BaCaV2O7 (C2) by PET-OMAD-S (machine-learned potential) → bulk modulus 62 GPa
RbKSc2As2O (I4mm) by SevenNet-l3i5 (machine-learned potential) → bulk modulus 35 GPa
MnPtO3 (manganese platinum oxide) (R-3) by MACE-MPA-0 (machine-learned potential) → bulk modulus 171 GPa
LuSnO (P4/nmm) by MACE-MPA-0 (machine-learned potential) → bulk modulus 75 GPa